DFT results

When Zn on C's site in C (Fd-3m) (charge +1, 3 unpaired electrons, no free-carrier scattering, 1e20 defects/cm³) is calculated with HSE06 (partly with r2SCAN force constants) + T-matrix and Boltzmann transport (remark: the same calculation in r2SCAN missed its lab check on dopants that give free carriers; leaves out scattering by the defect's spin or reorientation; from a small supercell, whose images affect the defect strongly), the LTC at room temperature with the defect modelled solely by its mass difference ΔM is 694 W/m-K and the κ_L (300 K, defect IFC perturbation only) is 937 W/m-K.
When the Al_Zn defect in wurtzite ZnO (q = +1, defect density 1×10²⁰ cm⁻³, without phonon-carrier scattering, orientational average) is calculated with HSE06 (partly with r2SCAN force constants) + T-matrix and Boltzmann transport (remark: the same calculation in r2SCAN missed its lab check on dopants that give free carriers; the defect's scattering is probably a little low), the κ_L (300 K, defect IFC perturbation only) is 48.0 W/m-K.
We ran HSE06 (partly with r2SCAN force constants) + T-matrix and Boltzmann transport on the Be_C defect in 4H-SiC (4H crystal with 1E20 cm-3 defects of charge +4, Be shifted off the k-type C site as in a vacancy-interstitial complex, carrier-phonon scattering omitted, orientation-averaged) (remark: the same calculation in r2SCAN missed its lab check on dopants that give free carriers; from a small supercell, whose images affect the defect strongly) and found that its LTC at room temperature with the defect modelled solely by its mass difference ΔM is 469 W/m-K.
We ran PBEsol (partly with r2SCAN force constants) + T-matrix and Boltzmann transport on the Ta_Al defect in wurtzite AlN (1×10^20 uncharged defects per cm³, each with 2 unpaired electrons) (remark: the same calculation in r2SCAN missed its lab check; leaves out scattering by the defect's spin or reorientation) and found that its κ_L (⊥ c, 300 K) is 93.1 W/m-K and its lattice contribution to the thermal conductivity in the c direction at room temperature is 97.8 W/m-K.
When a vacancy on the O sublattice of bromellite (BeO) (isotropic average, with 1e20 neutral defects per cm³) is calculated with PBEsol (partly with r2SCAN force constants) + T-matrix and Boltzmann transport (remark: the same calculation in r2SCAN missed its lab check; a lower structure may have been missed; this charge state may not be the stable one), the k_L (T = 300 K, boundary scattering length 20 nm) is 48.3 W/m-K, the k_L (T = 300 K, boundary scattering length 100 nm) is 113 W/m-K and the k_L (T = 300 K, boundary scattering length 1000 nm) is 193 W/m-K.
We ran PBEsol (partly with r2SCAN force constants) + T-matrix and Boltzmann transport on the Bi_Si defect in c-Si (q = +1, without phonon-carrier scattering) (remark: the same calculation in r2SCAN missed its lab check on dopants that give free carriers; from a small supercell, whose images affect the defect strongly) and found that its κ_L at room temperature with 1 × 10¹⁷ defects/cm³ is 129 W/m-K, its κ_lat(300 K) at a defect concentration of 1×10¹⁸ cm⁻³ is 120 W/m-K, its phonon contribution to the thermal conductivity at room temperature with 1 × 10¹⁹ defects per cm³ is 96.1 W/m-K and its phonon thermal conductivity at room temperature and a defect density of 1 × 10²⁰ cm⁻³ is 50.5 W/m-K.
We ran PBEsol (partly with r2SCAN force constants) + T-matrix and Boltzmann transport on the C_O defect in alpha-Ga₂O₃ (q = +4, C relaxed into a vacancy–C_i-like complex, phonon–electron scattering omitted, n_def = 1 × 10^20 cm^-3, directional avg.) (remark: the same calculation in r2SCAN missed its lab check on dopants that give free carriers; the defect's scattering is probably a little low) and found that its k_L (T = 300 K, boundary scattering length 20 nm) is 4.16 W/m-K, its k_L (T = 300 K, boundary scattering length 100 nm) is 5.46 W/m-K and its k_L (T = 300 K, boundary scattering length 1000 nm) is 7.39 W/m-K.
We ran HSE06 (partly with r2SCAN force constants) + T-matrix and Boltzmann transport on the Ga_Si defect in beta-Si₃N₄ (-1 charge state, 1 × 10²⁰ defects per cm³, excluding phonon scattering by free carriers) (remark: the same calculation in r2SCAN missed its lab check on dopants that give free carriers; the defect's scattering is probably a little low; this method makes the pure crystal's conductivity far too high) and found that its κ_L (⊥ c, 300 K) is 74.3 W/m-K and its lattice contribution to the thermal conductivity in the c direction at room temperature is 133 W/m-K.